Calculated properties

Calculations on rutile GeO2 [P42/mnm] with GLLB-SC yield a calculated ΔEg (smallest vertical gap minus band gap, GLLB-SC) of 0.00 eV.